Computed values

With LAK on r²SCAN geometries, we obtain for a Zn atom (bonded to 4 O; 3.11 Å from the defect) at an O vacancy (charge +2; the missing O was bonded to 1 In, 1 Ga and 1 Zn; nearest metals Zn at 2.0 Å, In at 2.3 Å, Ga at 2.5 Å, Zn at 3.1 Å and In at 3.3 Å) in a-InGaZnO₄ (cooling rate 270 K/ps) (remark: such values missed their lab check; a learned potential made the glass) a quadrupole coupling C_Q of ⁶⁷Zn of 19.7 MHz.
With LAK on r²SCAN geometries, we obtain for a Zn atom (bonded to 4 O; 2.51 Å from the defect) at interstitial H (charge +1; as a hydroxyl; nearest metals In at 2.3 Å, Zn at 2.5 Å, In at 2.6 Å, In at 2.6 Å and In at 2.9 Å) in amorphous In-Zn oxide (In:Zn = 1:1) (remark: such values missed their lab check; a learned potential made the glass) a quadrupole coupling C_Q of ⁶⁷Zn of -20.2 MHz.